Simulation summary

La4Ag2O (I4/mmm) by DFT (PBEsol) → min. optical phonon freq. at Γ (imag. as negative) 54.85 cm-1
CaP4 (P21/c) by PET-OMAD-S+D3(BJ) (machine-learned potential) → min. optical phonon freq. at Γ (imag. as negative) 69.49 cm-1
La2CoPtGe4 (Amm2) by DFT (PBEsol) → min. optical phonon freq. at Γ (imag. as negative) 61.33 cm-1
Pt3Cu4 (R3m) by DFT (PBEsol) → min. optical phonon freq. at Γ (imag. as negative) 37.72 cm-1
LaMn2GeSi (I4mm) by SevenNet-0 (machine-learned potential) → min. optical phonon freq. at Γ (imag. as negative) 105.1 cm-1
NbV5W4 (P4/mmm) by MACE-MPA-0 (machine-learned potential) → min. optical phonon freq. at Γ (imag. as negative) 38.35 cm-1
Ti3Nb2C2N3 (I4/mmm) by PET-OMAD-S (machine-learned potential) → min. optical phonon freq. at Γ (imag. as negative) 107.8 cm-1
La3PdGe3 (Imm2) by DFT (PBEsol) → min. optical phonon freq. at Γ (imag. as negative) 40.48 cm-1
ScPbIO6 (P312) by DFT (PBEsol) → min. optical phonon freq. at Γ (imag. as negative) 73.75 cm-1, one-third of the trace of the high-frequency dielectric tensor 4.709, isotropically averaged refractive index n(λ → ∞) 2.170
Mg4CuGa (C2/c) by SevenNet-0 (machine-learned potential) → min. optical phonon freq. at Γ (imag. as negative) 49.70 cm-1
Y2PtSi (Amm2) by DFT (PBEsol) → min. optical phonon freq. at Γ (imag. as negative) 102.2 cm-1
Y3RuIn3Ge2 (P-62m) by PET-OMAD-S (machine-learned potential) → min. optical phonon freq. at Γ (imag. as negative) 95.01 cm-1